Within r²SCAN, a (101̄0)-cut slab of Al₃NiTi₂ (about 9 Å thick (on the ordered crystal's own axes)) is found to have an electronic DOS in a window of about ±0.2 eV centered on the Fermi energy of 0.567 states/eV per atom, a near-E_F spin polarization of -15.04 % and a largest local spin magnetic moment μ_spin of 1.042 Bohr magnetons.
Ni replacing Pt (4-fold site) in CuPt₃Ba₂Ge₄ (space group C222) (1 in 9) was studied in r²SCAN+rVV10, where its energy of substitution equals 0.99 eV.
Fr2WBr6 (space group Fm-3m) was studied in PBEsol (remark: without LO-TO splitting), where its highest optical phonon frequency at Γ equals 208 cm-1.
MnCuSrSe₃ (space group P2₁/m) was studied in r²SCAN, where its heat of formation equals -1.12 eV atom⁻¹.
Cu₂CdSnS₄ (copper cadmium tin sulphide) (space group Fmm2) was studied in MACE-MPA-0 (machine-learned potential), where its V/N equals 21.8 A^3/atom.
a (101̄0)-oriented Ag₃Pd surface (space group P6₃/mmc) (9.8 Å film) was studied in r²SCAN+D3(BJ) (remark: doubtful), where its electronic DOS in a window of about ±0.2 eV centered on the Fermi energy equals 0.319 states/eV per atom.
Ca replacing K in cubic perovskite potassium metatantalate (1 in 8) was studied in HSE06, where its theoretical largest gap near E_F equals 3.597 eV and its theoretical E_LUMO − E_HOMO equals 0.000 eV. Experimentally, undoped KTaO3 (perovskite, Pm-3m) has a band gap of 3.5 eV.
Within WC, La₄As₃Se (space group P2/c) is found to have an electronic DOS in a window of about ±0.4 eV centered on the Fermi energy of 0.286 states/eV per atom.
Within PBEsol, AlYO₂S (space group P4mm) is found to have a G_VRH of 68.55 GPa, an E_VRH of 173.9 GPa, an elastic stiffness constant C11 of 247.8 GPa and an elastic stiffness constant C12 of 111.0 GPa.
Within r²SCAN, a (1 1 0)-oriented AlNiSc₂ surface (space group P4/mmm) (11.3 Å film) is found to have an avg. NN distance r_NN of 2.701 Å, a slab thickness between the outermost nuclei of 9.248 Å and a shortest nearest-neighbor distance of 2.518 Å.
Within PBEsol+SOC, C replacing N (5-fold site) in Mg₃N₂ (trimagnesium dinitride) (space group P6₃/mmc) (1 in 28) is found to have a total spin moment m_s of the cell of 1.003 Bohr magnetons, a largest local spin magnetic moment μ_spin of 0.311 Bohr magnetons and a maximum magnitude of the site-projected orbital moment of 0.003 Bohr magnetons.
Within HSE06, Sc8TeSe3 (space group Amm2) is found to have a heat of formation of -0.96 eV atom⁻¹.
Within LDA, Fe₃As (space group P6₃/mmc) (remark: doubtful: it includes the strain energy of another functional's geometry) is found to have a heat of formation of 0.06 eV atom⁻¹.
La3Pt2Si4 (space group C2/m) was studied in OFR2, where its electronic DOS in a window of about ±0.2 eV centered on the Fermi energy equals 0.542 states/eV per atom.
A two-dimensional structure of Hf₅S₆Se₄ (space group C2/m) (1 layer) was studied in HSE06+D3(BJ), where its electron affinity equals 4.83 eV.
a (1 0 0)-oriented CoIr₂ surface (space group C2/m) (14.0 Å film) was studied in MACE-MPA-0 (machine-learned potential), where its surface energy σ equals 2.86 J m-2.
KCsO₈Cl₂ (space group R3̄m) was studied in SevenNet-l3i5 (machine-learned potential), where its G_VRH equals 4.21 GPa, its E_VRH equals 11.36 GPa, its elastic stiffness constant C11 equals 20.57 GPa, its elastic stiffness constant C12 equals 10.58 GPa, its elastic stiffness constant C13 equals 10.89 GPa and its elastic stiffness constant C33 equals 12.41 GPa.
Within r²SCAN+rVV10, Cd replacing Zn in ZnHg₃S₄ (space group P4̄3m) (1 in 4) (remark: doubtful: it includes the strain energy of another functional's geometry) is found to have an energy of substitution of 0.36 eV.
Within r²SCAN, Ga₂B₄AsSb₅ (space group Pmm2) is found to have a V/N of 20.5 A^3/atom.
ZrIn₂I₆ (space group R3̄) was studied in rVV10, where its lowest zone-centre optic mode frequency (negative when imaginary) equals 19.55 cm-1.
a (1 1 0)-oriented SrSiAs₂ surface (space group I4̄2d) (10.1 Å film) was studied in N12-SX, where its ionization potential equals 4.40 eV.
a (1 0 1)-oriented Cd₂GeSe₄ surface (space group I4̄2m) (10.5 Å film) was studied in HISS, where its theoretical minimum direct band gap equals 3.090 eV.
CdNa₂SiSe₄ (space group I4̄2m) was studied in AM05, where its heat of formation equals -0.81 eV atom⁻¹.
The (010) surface of Ti2VO6 (space group Pnnm) (9.9 Å film) was studied in HSE06, where its electron affinity equals 4.47 eV.
A neutral Ba-site vacancy in Mg₄SrBa (space group F4̄3m) (24-atom cell, from the pure elements) was studied in PET-MAD-S 1.6 (machine-learned potential), where its E_f equals 1.82 eV.
Within PBEsol, As replacing Si (5-fold site) in GaPt₄Ca₂Si₃ (space group C222) (1 in 9) is found to have a lattice parameter along the a axis of 6.108 Å, a unit-cell edge length b of 5.693 Å, a c-axis lattice parameter of 10.08 Å, an average of the 5 shortest interatomic distances from the doping site of 2.585 Å and a per-atom volume change ΔV/V_0 of 0.554 %.
Within PBEsol, Nb replacing Hf (10-fold site) in In₄Hf₃ (space group P4/mbm) (1 in 12) is found to have an electronic DOS in a window of about ±0.4 eV centered on the Fermi energy of 0.716 states/eV per atom.
Within PBEsol+DMFT, Al₃Ni₄Hf (space group P4/mmm) is found to have a largest long-lived d-shell local moment in the paramagnetic state of 0.051 Bohr magnetons and a maximum instantaneous local moment of a d shell of 0.983 Bohr magnetons.
Br replacing O (5-fold site) in perovskite lanthanum vanadium trioxide (space group Pnma) (1 in 24) was studied in r²SCAN (remark: not the ground state), where its electronic DOS in a window of about ±0.4 eV centered on the Fermi energy equals 0.258 states/eV per atom, its near-E_F spin polarization equals 99.94 %, its total spin moment m_s of the cell equals 17 Bohr magnetons and its largest local spin magnetic moment μ_spin equals 1.821 Bohr magnetons.
Ga₃InRh₄Zr₄ (space group Imm2) was studied in LAK, where its electronic DOS in a window of about ±0.4 eV centered on the Fermi energy equals 0.617 states/eV per atom.
The (100) surface of La3PtTe2 (space group I4/mmm) (8.9 Å film) was studied in r²SCAN, where its avg. NN distance r_NN equals 2.987 Å, its slab thickness between the outermost nuclei equals 7.516 Å and its shortest nearest-neighbor distance equals 2.727 Å.
Within PBEsol, a (112̄0)-oriented NiNaO₆I surface (space group P312) (9.9 Å film) is found to have a largest local spin magnetic moment μ_spin of 0.854 Bohr magnetons.